Simulation summary

## V2CS2 (P-3m1), 2D form, 2-layer stack
HSE06+D3(BJ) results
computed energy band gap: 0.0 eV

## K3WS4 (I-43m), (001) surface, 11.4 Å film
HSE06 results
computed energy band gap: 0.0 eV

## Mg2ScSn3 (Cmmm), (100) slab, 4.5 Å thick
HSE06 results
computed energy band gap: 0.0 eV

## mercuric iodide (I4_1/amd), 2D form, thickness 1 layer
HSE06+D3 results
computed energy band gap: 2.9 eV
experimental value: bulk HgI2 (alpha, tetragonal): band gap = 2.13 eV

## BaRh2GeP, (100) film, about 8 Å thick
PBEsol results
computed energy band gap: 0.0 eV

## La4RuAu3 (Pmm2)
vdW-DF-cx results
computed energy band gap: 0.0 eV

## AgZnGaSe3 (Cm), (010) slab, 10.0 Å thick
N12-SX results
computed energy band gap: 2.3 eV

## Ba4S3O (P-43m)
HSE06 results
computed energy band gap: 3.4 eV

## In2SeS (Pmn2_1), (110) slab, 7.6 Å thick
vdW-DF3-opt1 results
computed energy band gap: 0.8 eV

## Ti4MoCo3 (P4/mmm)
HSE06 results
computed energy band gap: 0.0 eV

## MgLaNi2Si2 (P-3m1), (11-20) slab, 8.2 Å thick
PBEsol+DMFT results
computed energy band gap: 0.0 eV

## Cu9Al2In (Immm)
HSEsol results
computed energy band gap: 0.0 eV

## barium zirconate (I4/mcm)
DD-r²SCANH results
computed energy band gap: 5.5 eV
experimental value: BaZrO3 (cubic perovskite, Pm-3m): band gap = 5.3 eV

## RbSnInCl6 (P312)
HSE06 results
computed energy band gap: 3.8 eV

## Pu3Ga (Pm-3m), (111) slab, 7.7 Å thick
EV93 results
remark: not the ground state
computed energy band gap: 0.0 eV

## GeSi3C3Sn (Amm2), (010) slab, 10.3 Å thick
PBEsol results
computed energy band gap: 0.0 eV

## TaMo2B2 (P4/mbm), (100) slab, 12.1 Å thick
PBEsol results
computed energy band gap: 0.0 eV

## Cu4I3Cl (P-43m)
r2SCAN results
computed energy band gap: 1.4 eV

## InAlSbAs (P3m1), (11-20) slab, 17.3 Å thick
LDA results
computed energy band gap: 0.4 eV

## Zr2TaSi2 (P4/mbm), (100) slab, 17.1 Å thick
r²SCAN+SOC results
computed energy band gap: 0.0 eV

## Pb4SnSe2Te3 (Imm2), (010) slab, 6.3 Å thick
LDA results
computed energy band gap: 0.9 eV

## Ag2TcBr6 (R-3), 2D form, 2-layer stack
rVV10 results
computed energy band gap: 0.0 eV

## MgCd4O5 (I4/mmm)
HISS results
computed energy band gap: 2.1 eV

## Sc2HfB6 (P6/mmm), (10-10) surface, 14.1 Å film
HSE12 results
computed energy band gap: 0.0 eV